DFT results

[SevenNet-l3i5 (machine-learned potential)] Fe6Ga2N [P4/mmm], +0.8% biaxial strain in the (001) plane: volume = 11.3 A^3/atom
[MACE-MPA-0 (machine-learned potential)] HfCo2Ni2Al3 [P-4m2] (remark: without LO-TO splitting): highest optical phonon frequency at Γ = 324 cm^-1
[HSE06+D3(BJ)] C6H8Al2O4 [P-1], [001] axis strained uniaxially by +1% (remark: doubtful): harmonic average of the effective mass of holes over crystal directions = 1.158 m₀
[DFT-PBEsol] SmTeF [P4/nmm]: density of states within about 0.2 eV of the Fermi energy = 3.511 states/eV per atom, spin polarization P close to the Fermi level = 86.88 %, max. atomic spin moment ms = 5.303 μ_B
[DFT-HSE06] TaRh3 [P63/mmc]: density of states within about 0.2 eV of the Fermi energy = 0.485 states/eV per atom
[PET-MAD-S 1.6 (machine-learned potential)] Ca2InAgTe4 [P2/m]: VRH shear modulus G = 18.24 GPa, isotropic Young's modulus in the Voigt–Reuss–Hill (VRH) scheme = 47.82 GPa, ν (Hill average) = 0.311, aggregate compressional wave velocity VP = 3.443 km/s, S-wave velocity of the polycrystalline material = 1.803 km/s, θD from elastic constants = 193.0 K
[DFT-r2SCAN] Rh2Pt4In7Sn [Pm], +0.8% uniaxial strain along [100]: longest Rh–X distance (X = first-shell neighbor) = 2.777 Å, average transverse strain = -0.335 %
[DFT-HSE06] Mg2Si2SbPAs2 [P1]: volume = 24.1 A^3/atom